GLLB-SC gives Cd3Hg3Be5ZnS12 (space group P31m) (-4.5% biaxial strain in the (0001) plane, other dimensions held) a harmonic mean of the directional hole effective masses of 0.522 mₑ.

PBEsol predicts that a sheet of BiSbSeTe2 (+3% uniaxial strain in its plane, at right angles to a shortest lattice vector) has a harmonic mean of the directional hole effective masses of 0.409 mₑ, an energy relative to the unstrained structure of 4.917 meV per atom and an in-plane uniaxial stress (+ tensile, − compressive) of 1.791 N/m.